When gaseous LaCl2(OSiMe3)⁺ (doublet, cation of: dichloro(trimethylsiloxo)lanthanum) is calculated with ωB97X-D3(BJ), the Hirshfeld α−β population on the OSiMe3 ligand is 0.99.